Simulation summary

compound & case & method & remark & molecular E$_{ads}$, negative for exothermic adsorption [eV] \\
\hline
methylated amorphous SiO$_2$ with 2.8 Si-CH$_3$/nm² and 1.4 OH/nm² (model of SiOCH) & bis(ethylbenzene)molybdenum adsorbed, lateral cell area: 1.45 nm² & r²SCAN+rVV10 & not checked against measurements; one patch of a glass that a learned potential made; the slab may have a lower form & -0.90 \\
a-Al$_2$O$_3$ with an OH site density of 7.2 sites/nm² & MoOCl4 adsorbed on a full inhibitor layer of acetylacetone (enol) (bound by Hacac + OH* → C5H7O2* + H2O; 3.6 per nm²), lateral cell area: 1.11 nm² & HSE06-D3(BJ)//r²SCAN+rVV10 & not checked against measurements; one patch of a glass that a learned potential made; the adsorbed precursor is ionized, so this holds only at about one per cell; the slab has a lower form & -1.02 \\